Formula, Symmetry, Theory, Result
Y₂PtAl₆, P3̄m1, DFT-r2SCAN, bare Drude plasma energy 4.05 eV; lowest principal unscreened plasma frequency 3.95 eV; energy of the lowest-lying plasmon 15.58 eV; −ε1/ε2 at 633 nm 0.06; fraction of incident sunlight absorbed by an opaque specimen 39 %; T_lum (film thickness 10 nm) 20 %
Sc₃Pt₂Zn₃, P6̄2m, DFT-r2SCAN, bare Drude plasma energy 3.73 eV; lowest principal unscreened plasma frequency 3.17 eV; energy of the lowest-lying plasmon 13.11 eV; −ε1/ε2 at 633 nm 0.25; fraction of incident sunlight absorbed by an opaque specimen 35 %; T_lum (film thickness 10 nm) 26 %
Rh₅Pt₄, I4/mmm, DFT-r2SCAN, bare Drude plasma energy 7.31 eV; lowest principal unscreened plasma frequency 7.20 eV; −ε1/ε2 at 633 nm 1.0; fraction of incident sunlight absorbed by an opaque specimen 18 %; T_lum (film thickness 10 nm) 12 %; spectral extent of optical hyperbolicity 0.00 eV
Mg₂ZnIn₂, Amm2, DFT-r2SCAN, bare Drude plasma energy 8.75 eV; lowest principal unscreened plasma frequency 7.87 eV; energy of the lowest-lying plasmon 11.52 eV; −ε1/ε2 at 633 nm 1.1; fraction of incident sunlight absorbed by an opaque specimen 15 %; T_lum (film thickness 10 nm) 14 %